DFT results

An In atom (with a share of the trapped electrons; neighbours O at 2.05, 2.22, 2.31, 2.32 and 2.47 Å; nearest metal In at 2.84 Å; 2.14 Å from the defect) at an O vacancy (charge 0; the missing O was bonded to 3 In and 1 Zn; nearest metals In at 1.3 Å, In at 2.1 Å, Zn at 2.2 Å, In at 2.9 Å and Ga at 3.0 Å) in InGaZnO4 (amorphous) was studied in LAK ΔSCF on r2SCAN geometries (remark: not checked against measurements; a learned potential made the glass), where its In 3d BE shift vs. mean In BE of the defect-free film equals -0.26 eV.